Q: What does DFT-LDA give for ordered YAl0.5In0.5I4 [#2]?
A: The B_0 is 15 GPa.

Task: estimate the PET-OMAD-S (machine-learned potential) result for PbMg2H6 [P4/mmm].
Answer: B_0 44 GPa

Q: What does DFT (PBEsol) give for PbFCl-type ZrOS?
A: The B_0 is 183 GPa.

Q: What does rVV10 give for Ta5VSe4 [#65]?
A: The B_0 is 77 GPa.

Q: What does DFT (PBEsol) give for YScPdPt [Amm2]?
A: The B_0 is 109 GPa.

Task: estimate the DFT (PBEsol) result for Ca2LaS3 [#164].
Answer: B_0 69 GPa

Task: estimate the PET-MAD-S 1.6 (machine-learned potential) result for Na2Al2Po3Te [#42].
Answer: B_0 23 GPa

Q: What does PET-OMat-S (machine-learned potential) give for MoV2TaC4 [R3m]?
A: The B_0 is 284 GPa.

Q: What does DFT (PBEsol) give for Zr4Co4ZnAg [#12]?
A: The B_0 is 158 GPa.

Task: estimate the MACE-MPA-0 (machine-learned potential) result for Ag2HgSiOTe3 [Cm].
Answer: B_0 29 GPa

Task: estimate the HSE06 hybrid DFT result for Ca3In2Sn [#65].
Answer: B_0 36 GPa

Task: estimate the rVV10 result for MgGeO3 [#11].
Answer: B_0 63 GPa
In experiments on MgGeO3 (ilmenite, R-3), the bulk modulus is 195 GPa (powder, isothermal, diamond anvil cell XRD).